Computed values

Compound  Case  Functional  Remark  XPS chemical shift of Hf 4f7/2 from the substrate component [eV]
bare monoclinic HfO2(001)  surface Hf atom (bonded to 6 O; 0.8 Å below the adsorbate-free surface's top heavy atom) beside intact adsorbed RuCp2, coverage 0.95 per nm²  HSE06 ΔSCF on r2SCAN+rVV10 geometries  its lab check passed, but had no case like this; the surface is metastable, as it has a lower form; a bond of the surface opens; less sure for a transition metal in a compound  -0.24